Simulation summary

r²SCAN+U gives a (10$\bar{1}$1)-oriented surface of TiVO$_{3}$ in R$\bar{3}$ (top layer O, then V) a calculated E$_{g}$,surf of 1.04 eV.
r²SCAN+rVV10 with HSE06 band edges gives Eu$_{Pt}$ in 1T-platinum disulfide (in the growth limit that most favours this defect) (remark: further charges may be stable) a formation energy with the Fermi level at midgap of 2.67 eV.
r²SCAN+rVV10 with HSE06 band edges predicts that Sn$_{Sb}$ in YSbSe$_{3}$ in P2$_{1}$/m has an emission linewidth at room temperature for electron capture by the 0 charge state of 0.29 eV.
DD-RSH-CAM gives In on Cd's site in Cd2ZnSe3 in Imm2 a (+1/0) donor level above the valence band of 2.21 eV and a donor ionization energy (+1/0) of 0.02 eV.
DFT-HSE06 gives the (100) surface of BaMg2F6 in P4/mmm (ending in BaF2 over Mg2F4, from the bulk band edges) an electron affinity (EA) of -0.99 eV.
DFT-r2SCAN predicts that a (101)-oriented surface of La$_{3}$Ni$_{2}$As$_{2}$N$_{3}$ in I4/mmm (top layer Ni, then As) has an electron work function of 3.41 eV.
DFT-r2SCAN predicts that dilute Zr$_{Ta}$ in theta-tantalum nitride in P$\bar{6}$m2 has a dissolution enthalpy under solute-saturated conditions of 1.09 eV and a solute-induced volume change of 3.0 Å³ per solute atom.
DFT-r2SCAN gives a (001)-oriented surface of Y$_{5}$Al$_{2}$Sb in I4/mcm (top layer a half-occupied layer of Sb, then 2 Y) an isotropic part of the surface stress tensor (positive for tension) of 0.6 N/m.